Formula	Theory	Remark	E_f [reference phases: Ru(s), CH4(g), H2(g)] [eV]
Ru(CH2C(CH)CH2)(C6H6)(ads) on Ru(0001)	r2SCAN+rVV10//rev-vdW-DF2	the same calculation in rev-vdW-DF2 missed its lab check	9.52